## AgZn3GaS5 (P1), Zn on Ag's site, site 1a at 0 0 0
HSE06 hybrid DFT results
(+1/0) thermodynamic transition level above the valence band edge: 2.82 eV
(+1/0) thermodynamic transition level below the conduction band edge: 0.04 eV

## La₃Ni₄Al₂ (1 0 0) (C2/m), terminated by a half-occupied layer of La, with Ni beneath
r2SCAN meta-GGA results
E_vac − EF: 2.48 eV

## BaSnSi3O9 (P-6c2), Sn on Ba's site
r2SCAN with HSE06 band edges results
remark: further charges may be stable
(0/−1) thermodynamic transition level above the valence band edge: 5.15 eV
(0/−1) thermodynamic transition level below the conduction band edge: 0.64 eV

## β-NaFeO2-type LiInSe₂, nitrogen dopant on a selenium site, position 4a, x/a = 0.08, y/b = 0.63, z/c = 0.38
r2SCAN+rVV10 with HSE06 band edges results
(0/−1) thermodynamic transition level above the valence band edge: 1.00 eV
(0/−1) thermodynamic transition level below the conduction band edge: 1.66 eV

## BaAs₂ (Pc), carbon dopant on an arsenic site, Wyck. 2a, frac. coords. 0.11 0.49 0.24, most defect-favoring growth limit
r2SCAN+rVV10 with HSE06 band edges results
formation energy ΔEf with the Fermi level at the center of the bandgap: 2.91 eV

## monoclinic HfO2 (P21/c), S on O's site next to Zr on Hf's site
HSE06 hybrid DFT results
remark: S_O–Zr_Hf(+6) has rearranged away from the named sites; S_O–Zr_Hf(+6) may not be converged; the host may rearrange around S_O(+6); S_O(+6) may not be converged
binding energy ((S_O-Zr_Hf)⁺⁶ formed from S_O⁺⁶ + Zr_Hf⁰, positive if bound): -0.20 eV

## In2Te3 (I41md), In vacancy
r2SCAN+rVV10 with HSE06 band edges results
remark: further charges may be stable
(+1/−1) thermodynamic transition level above the valence band edge: 0.73 eV
(+1/−1) thermodynamic transition level below the conduction band edge: 1.18 eV
(−1/−3) thermodynamic transition level above the valence band edge: 1.35 eV
(−1/−3) thermodynamic transition level below the conduction band edge: 0.57 eV

## HfZrO4 (Pc), B migration by the interstitial mechanism, ordered ferroelectric, charge -1
HSE06 hybrid DFT results
migration energy (Em) parallel to [0 0 1]: 1.59 eV